Simulation summary

Calculations on Pd₂SnF₁₂ (space group R-3, rhombohedral) with DFT-r2SCAN (remark: the crystal is unstable) yield an energy cost of F₂ loss of 0.85 eV per molecule. With DFT-r2SCAN, we obtain for PbYF₇ (space group P2₁, monoclinic) (remark: the crystal is unstable) an energy cost of F₂ loss of 2.22 eV per molecule. Calculations on NaAgF4 (space group I4/mcm) with DFT-r2SCAN yield an energy cost of F₂ loss of 2.79 eV per molecule and a mass loss as F₂ in the first decomposition step of 9.2 %. Calculations on PbGeF₆ (space group R-3, rhombohedral) with DFT-r2SCAN (remark: the crystal is unstable) yield an energy cost of F₂ loss of 6.83 eV per molecule. Calculations on Al3Sn2F17 (space group C2/c) with DFT-r2SCAN (remark: the crystal is unstable) yield an energy cost of F₂ loss of 4.49 eV per molecule. With DFT-r2SCAN, we obtain for PbAlF₇ (space group P2₁, monoclinic) (remark: the crystal is unstable) an energy cost of F₂ loss of 1.35 eV per molecule. With DFT-r2SCAN, we obtain for ZrSnF₈ (space group P4₂/m, tetragonal) (remark: the crystal is unstable) an energy cost of F₂ loss of 4.63 eV per molecule. With DFT-r2SCAN, we obtain for Be₂SnF₈ (space group Pbam, orthorhombic) (remark: the crystal is unstable) an energy cost of F₂ loss of 5.34 eV per molecule.